According to ωB97X-D3(BJ), gaseous Al(C2H5)F2 has a μ_tot of 2.34 D. According to PBE0-D3(BJ), gaseous Co(Me-amd)2 (Me-amd: N,N'-dimethylacetamidinato) (remark: a ground state's spin is unsure) has a molecular dipole of 0.02 D, a HOMO level of -5.33 eV, a calculated E_LUMO − E_HOMO of 5.08 eV, a zero-point vibrational energy of 685.8 kJ mol⁻¹, a S°(298 K) of 592 J/(mol K) and a harmonic wavenumber of the strongest infrared band of 1595 1/cm. At the scalar-relativistic r2SCAN level, an isolated system of one neutral chlorine atom and one neutral palladium atom (sign convention: + for a positive Pd end, state: lowest found) shows a dipole moment function μ(R) at R = 1.2 Å of 1.47 D, a dipole moment function μ(R) at R = 1.3 Å of 1.72 D, a dipole moment function μ(R) at R = 1.4 Å of 1.87 D, a dipole moment function μ(R) at R = 1.5 Å of 2.01 D, a dipole moment function μ(R) at R = 1.6 Å of 2.17 D and a dipole moment function μ(R) at R = 1.8 Å of 3.11 D. At the PBE0-D3(BJ) level, gaseous ZnMe(SH) shows a molecular dipole of 1.81 D, a HOMO level of -7.16 eV, a calculated E_LUMO − E_HOMO of 6.51 eV, a zero-point vibrational energy of 115.9 kJ mol⁻¹, a S°(298 K) of 326 J/(mol K) and a harmonic wavenumber of the strongest infrared band of 705 1/cm. According to ωB97M-V without VV10//ωB97X-D3(BJ), gaseous ScCl (name: scandium monochloride) (remark: a ground state's spin is unsure; spin-contaminated) has a μ_tot of 3.58 D. According to scalar-relativistic r2SCAN, an isolated system of one neutral arsenic atom and one neutral rhenium atom (sign convention: + for a positive Re end, state: lowest found) has a dipole moment function μ(R) at R = 0.35 Å of 3.19 D, a dipole moment function μ(R) at R = 0.4 Å of 1.34 D, a dipole moment function μ(R) at R = 0.45 Å of -3.06 D, a dipole moment function μ(R) at R = 0.5 Å of -2.57 D, a dipole moment function μ(R) at R = 0.6 Å of -2.68 D and a dipole moment function μ(R) at R = 0.7 Å of -2.40 D. According to ωB97M-V without VV10//ωB97X-D3(BJ), gaseous MgCl(NHtBu) (name: (tert-butylamido)chloromagnesium) has a μ_tot of 2.92 D. According to PBE0-D3(BJ), gaseous CH3CHCHN(CH3)CH3 has a magnitude of the electric dipole moment, μ of 1.08 D, a HOMO energy of -5.46 eV, a calculated frontier orbital energy gap of 5.29 eV, a ZPE of 403.8 kJ mol⁻¹ and a S°(298 K) of 357 J/(mol K). According to scalar-relativistic r2SCAN, an isolated system of one neutral zinc atom and one neutral xenon atom (sign convention: + for a positive Xe end, state: lowest found) has a dipole moment function μ(R) at R = 3.5 Å of 0.57 D and a dipole moment function μ(R) at R = 3.75 Å of 0.34 D. At the scalar-relativistic r2SCAN level, an isolated system of one neutral technetium atom and one neutral rhodium atom (sign convention: + for a positive Rh end, state: lowest found) shows a dipole moment function μ(R) at R = 1.3 Å of -0.60 D, a dipole moment function μ(R) at R = 1.4 Å of -1.12 D, a dipole moment function μ(R) at R = 1.5 Å of -1.08 D, a dipole moment function μ(R) at R = 1.6 Å of -1.04 D, a dipole moment function μ(R) at R = 1.8 Å of -0.15 D and a dipole moment function μ(R) at R = 2 Å of -0.20 D. At the ωB97M-V without VV10//ωB97X-D3(BJ) level, gaseous NFBr2 (name: dibromofluoroamine) shows a μ_tot of 1.08 D and an isotropic static electronic polarizability of 8.67 Å^3. According to ωB97M-V without VV10//ωB97X-D3(BJ), gaseous AsH3 (name: arsine) has a μ_tot of 0.17 D.